{"formula": "gaseous CH", "case": "name: methylidyne", "xc": "B2GP-PLYP-D3(BJ)//ωB97X-D3(BJ)", "remark": "not checked against measurements", "ionisation energy (vertical) [eV]": 10.78, "vertical electron affinity (VEA) [eV]": 1.18, "VDE (anion) [eV]": 1.18}
{"formula": "gaseous Ru(CO)2(PH3)", "case": "name: dicarbonyl(phosphine)ruthenium", "xc": "CCSD(T)//ωB97X-D3(BJ)", "remark": "not checked against measurements", "ionisation energy (vertical) [eV]": 7.10, "IP_ad [eV]": 6.96, "vertical electron affinity (VEA) [eV]": 1.01, "EA_adiab [eV]": 1.24, "VDE (anion) [eV]": 1.73}
{"formula": "gaseous NbCl5(OH2)", "case": "name: aquapentachloroniobium", "xc": "PBE0-D3(BJ)//ωB97X-D3(BJ)", "remark": "not checked against measurements", "ionisation energy (vertical) [eV]": 10.28, "IP_ad [eV]": 9.59, "vertical electron affinity (VEA) [eV]": 2.59, "EA_adiab [eV]": 3.02, "VDE (anion) [eV]": 3.32}
{"formula": "gaseous SbMe", "case": "name: methylantimony", "xc": "r2SCAN-D4//ωB97X-D3(BJ)", "remark": "not checked against measurements", "ionisation energy (vertical) [eV]": 8.14, "IP_ad [eV]": 8.08, "vertical electron affinity (VEA) [eV]": 0.88, "EA_adiab [eV]": 0.95, "VDE (anion) [eV]": 0.93}
{"formula": "gaseous GaF3(PMe3)", "case": "name: trifluoro(trimethylphosphine)gallium", "xc": "r2SCAN-D4//ωB97X-D3(BJ)", "remark": "not checked against measurements", "ionisation energy (vertical) [eV]": 10.08, "ionization energy (adiabatic, cation in loosely held pieces) [eV]": 9.00, "electron affinity (adiabatic, anion in loosely held pieces) [eV]": 0.56, "VDE (fragmented anion, loosely held together) [eV]": 3.42}
{"formula": "gaseous Nb(NMe2)4", "case": "name: tetrakis(dimethylamido)niobium", "xc": "PBE0-D3(BJ)//ωB97X-D3(BJ)", "remark": "not checked against measurements", "ionisation energy (vertical) [eV]": 5.61, "IP_ad [eV]": 4.85}
{"formula": "gaseous WF4Cl2", "case": "name: dichlorotetrafluorotungsten", "xc": "PBE0-D3(BJ)//ωB97X-D3(BJ)", "remark": "not checked against measurements", "ionisation energy (vertical) [eV]": 12.36, "IP_ad [eV]": 11.07, "vertical electron affinity (VEA) [eV]": 3.32, "EA_adiab [eV]": 3.55, "VDE (anion) [eV]": 3.94}
{"formula": "gaseous [CuI]2", "case": "name: copper monoiodide dimer", "xc": "PBE0-D3(BJ)//ωB97X-D3(BJ)", "ionisation energy (vertical) [eV]": 8.65}
{"formula": "gaseous NbF5(C2H4)", "case": "name: (ethylene)pentafluoroniobium", "xc": "PBE0-D3(BJ)//ωB97X-D3(BJ)", "remark": "not checked against measurements", "ionisation energy (vertical) [eV]": 11.60, "vertical electron affinity (VEA) [eV]": 1.10, "EA_adiab [eV]": 2.06, "VDE (anion) [eV]": 2.95}
{"formula": "gaseous Pt(acac)2", "case": "name: bis(acetylacetonato)platinum", "xc": "r2SCAN-D4//ωB97X-D3(BJ)", "remark": "not checked against measurements", "ionisation energy (vertical) [eV]": 7.10, "IP_ad [eV]": 6.93, "EA_adiab [eV]": 0.36, "VDE (anion) [eV]": 0.51}
{"formula": "gaseous Sb(vinyl)2", "case": "name: divinylantimony", "xc": "CCSD(T)//ωB97X-D3(BJ)", "remark": "not checked against measurements", "ionisation energy (vertical) [eV]": 7.21, "IP_ad [eV]": 7.21, "vertical electron affinity (VEA) [eV]": 1.20, "EA_adiab [eV]": 1.35, "VDE (anion) [eV]": 1.32}
{"formula": "gaseous AsH2(SMe)", "case": "name: (methanethiolato)arsine", "xc": "B2GP-PLYP-D3(BJ)//ωB97X-D3(BJ)", "remark": "not checked against measurements", "ionisation energy (vertical) [eV]": 8.98, "IP_ad [eV]": 8.54, "EA_adiab [eV]": 0.06, "VDE (anion) [eV]": 1.13}
{"formula": "gaseous B(OiPr)2", "case": "name: diisopropoxoboron", "xc": "r2SCAN-D4//ωB97X-D3(BJ)", "remark": "not checked against measurements", "ionisation energy (vertical) [eV]": 7.59, "IP_ad [eV]": 5.61, "vertical electron affinity (VEA) [eV]": -0.01, "EA_adiab [eV]": 0.31, "VDE (anion) [eV]": 0.68}
{"formula": "gaseous IrF(CO)3", "case": "name: tricarbonylfluoroiridium", "xc": "B2GP-PLYP-D3(BJ)//ωB97X-D3(BJ)", "remark": "not checked against measurements", "ionisation energy (vertical) [eV]": 9.43, "IP_ad [eV]": 9.34, "vertical electron affinity (VEA) [eV]": 1.15, "EA_adiab [eV]": 1.41, "VDE (anion) [eV]": 1.49}
{"formula": "gaseous Se(OH)(OMe)", "case": "name: hydroxo(methoxo)selenium", "xc": "B2GP-PLYP-D3(BJ)//ωB97X-D3(BJ)", "remark": "not checked against measurements", "ionisation energy (vertical) [eV]": 8.86, "IP_ad [eV]": 8.39, "EA_adiab [eV]": 0.76, "VDE (anion) [eV]": 2.80}
{"formula": "gaseous CaI2", "case": "name: calcium diiodide", "xc": "B2GP-PLYP-D3(BJ)//ωB97X-D3(BJ)", "remark": "not checked against measurements", "ionisation energy (vertical) [eV]": 9.07, "adiabatic ionisation energy to the rearranged cation [eV]": 8.49, "EA_adiab [eV]": 1.26}
{"formula": "gaseous Al(C5Me5)Me2", "case": "name: dimethyl(pentamethylcyclopentadienyl)aluminium", "xc": "PBE0-D3(BJ)//ωB97X-D3(BJ)", "remark": "not checked against measurements", "ionisation energy (vertical) [eV]": 7.07, "IP_ad [eV]": 6.82}
{"formula": "gaseous GaMe2(CH2tBu)", "case": "name: dimethyl(neopentyl)gallium", "xc": "PBE0-D3(BJ)//ωB97X-D3(BJ)", "ionisation energy (vertical) [eV]": 8.74}
{"formula": "gaseous GeCl4(NH3)", "case": "name: amminetetrachlorogermanium", "xc": "B2GP-PLYP-D3(BJ)//ωB97X-D3(BJ)", "remark": "not checked against measurements", "ionisation energy (vertical) [eV]": 10.80, "vertical electron affinity (VEA) [eV]": 0.63, "electron affinity (adiabatic, anion in loosely held pieces) [eV]": 1.95, "VDE (fragmented anion, loosely held together) [eV]": 3.62}
{"formula": "gaseous Zn(acac)", "case": "name: (acetylacetonato)zinc", "xc": "PBE0-D3(BJ)//ωB97X-D3(BJ)", "remark": "not checked against measurements", "ionisation energy (vertical) [eV]": 7.42, "IP_ad [eV]": 6.82, "vertical electron affinity (VEA) [eV]": 0.73, "EA_adiab [eV]": 1.31, "VDE (anion) [eV]": 2.28}
{"formula": "gaseous In(NCO)3", "case": "name: tris(isocyanato)indium", "xc": "B2GP-PLYP-D3(BJ)//ωB97X-D3(BJ)", "remark": "not checked against measurements", "ionisation energy (vertical) [eV]": 11.42, "IP_ad [eV]": 10.56, "vertical electron affinity (VEA) [eV]": 1.04, "EA_adiab [eV]": 2.81, "VDE (anion) [eV]": 3.93}
{"formula": "gaseous Ge(CF3)", "case": "name: (trifluoromethyl)germanium", "xc": "CCSD(T)//ωB97X-D3(BJ)", "remark": "not checked against measurements", "ionisation energy (vertical) [eV]": 8.34, "adiabatic ionisation energy to the rearranged cation [eV]": 7.29, "vertical electron affinity (VEA) [eV]": 1.66, "EA_adiab [eV]": 1.80, "VDE (anion) [eV]": 1.89}
{"formula": "gaseous HfCp2(NH2)", "case": "name: amidobis(cyclopentadienyl)hafnium", "xc": "PBE0-D3(BJ)//ωB97X-D3(BJ)", "remark": "not checked against measurements", "ionisation energy (vertical) [eV]": 5.34, "IP_ad [eV]": 5.30}
{"formula": "gaseous InF3(NCMe)", "case": "name: (acetonitrile)trifluoroindium", "xc": "r2SCAN-D4//ωB97X-D3(BJ)", "remark": "not checked against measurements", "ionisation energy (vertical) [eV]": 11.44, "IP_ad [eV]": 10.92, "vertical electron affinity (VEA) [eV]": 0.36, "electron affinity (adiabatic, anion in loosely held pieces) [eV]": 2.06, "VDE (fragmented anion, loosely held together) [eV]": 4.23}